Computed values

* gaseous [BBr3]2: PBE0-D3(BJ) B-Br bond distance, center to ligand 1.892 Å, intrinsic atomic orbital (IAO) charge of the central B atom -0.06 e, q_Bader(B), central atom 1.67 e, internuclear distance between the central atoms 4.063 Å